Simulation summary

crystal; space group; system; functional; energy relative to the unstrained cell [meV/atom]; uniaxial stress, positive in tension [GPa]
alpha-gallium(III) oxide; R-3c, No. 167; -0.75% uniaxial strain along [1-100]; DFT (PBEsol); 0.512; -2.083